DFT results

monoclinic HfO2(-111) hydroxylated to 2.3 bridged and 2.3 terminal OH groups/nm², surface Hf atom (bonded to 6 O, and to O of the adsorbate; 1.8 Å below the adsorbate-free surface's top heavy atom) beside intact adsorbed COS, areal coverage of 0.76 per square nanometer; r2SCAN on r2SCAN+rVV10 geometries (remark: at best metastable, as a reacted form is lower); ground-state q_Bader(Hf) 2.65 e; Hf Bader charge (core-hole state, incl. hole charge) 2.78 e